Ge3C (R3m, rhombohedral), -2.25% uniaxial strain along [11-20], other dimensions held by DFT-r2SCAN -> directionally averaged bare plasma frequency 2.034 eV, orientationally averaged ρλ figure of merit 61.85 10⁻¹⁶ Ω m², E_strain 4.800 meV/atom, uniaxial tensile stress (negative in compression) -4.004 GPa